At the DD-r2SCANH with spin-orbit coupling level, orthorhombic K₂NiSe₂ (No. 71) shows a computed band gap of 2.38 eV.
At the r2SCAN+U level, MnMo2O7 (R-3m) shows a computed band gap of 2.50 eV.
At the r2SCANh level, tetragonal La₂TiO₂N₂ (No. 139) shows a computed band gap of 1.32 eV.
At the DD-r2SCANH level, monoclinic KB₂H₇ (No. 5) shows a computed band gap of 9.94 eV.
At the DD-r2SCANH with spin-orbit coupling level, rhombohedral Rb₃AuC₄ (No. 166) shows a computed band gap of 5.20 eV.
According to HSE06, Cs2KYF6 (Fm-3m) has a computed band gap of 8.76 eV.
At the HSE06 level, tetragonal RbAuBr₂ (No. 140) shows a computed band gap of 3.73 eV.
At the r2SCAN+D4 level, triclinic NO₂ (No. 2) shows a computed band gap of 2.32 eV.
According to r²SCAN, La5Si3 (I4/mcm) has a computed band gap of 0.00 eV. Measurements on it find a band gap of 0 eV (a metal, no gap).
According to PBE, orthorhombic FeTa₂O₆ (No. 70) has a computed band gap of 0.00 eV.
At the r²SCAN level, cubic TlNpO₃ (No. 221) shows a computed band gap of 0.80 eV.
According to an optimally tuned hybrid with spin-orbit coupling, tetragonal LiThNSe (No. 129) has a computed band gap of 3.01 eV.